Calculated properties

At the PET-OMAD-S (machine-learned potential) level, Ti3TaSi2Ge2 (space group Pmmm) shows a formation energy per atom of -0.48 eV/atom.